We ran DFT (PBEsol) on the titanium tantalum chromium carbide TiTaCr₂C₃ in Cm, No. 8 and found that its cell volume per atom is 10 A^3/atom.